Computed values

DFT-r2SCAN gives Ni2Co3O8 in C2/m a largest atomic moment of 1.41 μB, a magnetisation of 0.00 T, a size of the spin polarisation at Fermi level of 0.00 % and a lead of parallel spins over the best other order of -10 meV per magnetic atom. DFT-r2SCAN gives CoNi2Si3 in Cmmm (remark: the magnetic order is undecided) a largest atomic moment of 0.16 μB, a magnetisation of 0.05 T, a size of the spin polarisation at Fermi level of 13 % and a lead of parallel spins over the best other order of 0.0 meV per magnetic atom. DFT-r2SCAN gives Ir<sub>5</sub>FeMn<sub>2</sub> in Amm2 a largest atomic moment of 3.38 μB, a magnetisation of 0.00 T and a size of the spin polarisation at Fermi level of 0.00 %. r2SCAN+U gives AlCoBe<sub>3</sub>LaO<sub>7</sub> in P31c a largest atomic moment of 2.62 μB, a magnetisation of 0.00 T and a lead of parallel spins over the best other order of -1 meV per magnetic atom. r2SCAN+U predicts that MnNi<sub>37</sub>O<sub>38</sub> in R-3 has a largest atomic moment of 4.17 μB, a magnetisation of 0.05 T and a lead of parallel spins over the best other order of -108 meV per magnetic atom. DFT-r2SCAN predicts that TcReMoSr<sub>2</sub>TlO<sub>12</sub> in P2/c (remark: the magnetic order is undecided) has a largest atomic moment of 0.42 μB, a magnetisation of 0.04 T and a lead of parallel spins over the best other order of 0.0 meV per magnetic atom. r2SCANh predicts that TaCr<sub>11</sub>Ca<sub>12</sub>O<sub>48</sub> in C222 (remark: the magnetic order is undecided) has a largest atomic moment of 0.21 μB and a magnetisation of 0.01 T. DFT-r2SCAN predicts that NbRuO<sub>4</sub> in P-42<sub>1</sub>m has a largest atomic moment of 0.42 μB, a magnetisation of 0.00 T and a lead of parallel spins over the best other order of -4.7 meV per magnetic atom. DFT-r2SCAN gives Ir<sub>5</sub>Cs<sub>2</sub>O<sub>10</sub> in P2<sub>1</sub>/m (remark: the magnetic order is undecided) a largest atomic moment of 0.04 μB, a magnetisation of 0.02 T, a size of the spin polarisation at Fermi level of 14 % and a lead of parallel spins over the best other order of 0.0 meV per magnetic atom. r2SCAN+U+rVV10 gives CuCaGe<sub>2</sub>O<sub>6</sub> in C2/c a largest atomic moment of 0.76 μB, a magnetisation of 0.00 T and a lead of parallel spins over the best other order of -4 meV per magnetic atom. DFT-HSE06 gives Lu<sub>3</sub>GeV<sub>7</sub>WO<sub>24</sub> in P1 a largest atomic moment of 0.74 μB, a magnetisation of 0.00 T and a lead of parallel spins over the best other order of -5 meV per magnetic atom. DFT-r2SCAN predicts that W<sub>2</sub>Mn<sub>4</sub>Fe<sub>8</sub>Si<sub>4</sub>Bi<sub>5</sub> in Cmmm has a largest atomic moment of 3.50 μB, a magnetisation of 1.07 T, a size of the spin polarisation at Fermi level of 37 % and a lead of parallel spins over the best other order of 22 meV per magnetic atom.